DFT results

Ti4Cr2Ge5 (Ibam), neutral Ti vacancy, Ti-rich by r²SCAN => formation energy 2.1 eV